At the ωB97M-V//ωB97X-D3(BJ) level, anion fragmentation (ZrCl3(NCO)⁻ → ZrCl3 + NCO⁻, gas phase) (remark: not checked against measurements) shows a 0 K dissociation energy of 3.19 eV.